Simulation summary

Hf3NbO [Pm-3m] by r²SCAN => mean Bader effective charge QB of Hf 0.85 e, mean Bader effective charge QB of Nb -0.96 e, mean Bader effective charge QB of O -1.57 e
Al3CuPt4Y2 [P-4m2] by r²SCAN => per-atom electron population of the occupied Y(4d) states 2.0, normalized first moment of the occupied Y 4d projected density of states about EF -2.88 eV, per-atom electron population of the occupied Pt(5d) states 9.0, normalized first moment of the occupied Pt 5d projected density of states about EF -4.02 eV, per-atom electron population of the occupied Cu(3d) states 9.7, normalized first moment of the occupied Cu 3d projected density of states about EF -2.92 eV
Y2NiAl8 [P4/mmm] by r²SCAN => modulus of rigidity 72.4 GPa, Young's modulus (Y) 172 GPa, Poisson coefficient 0.19, volumetric mass density 3.82 g/cc, B 91.0 GPa, A^U 0.05
MgCu5Ge2 [P4/mmm] by r²SCAN => stiffness matrix element C11 180 GPa, stiffness matrix element C12 46.3 GPa, stiffness matrix element C13 108 GPa, stiffness matrix element C33 112 GPa, stiffness matrix element C44 56.8 GPa, stiffness matrix element C66 14.7 GPa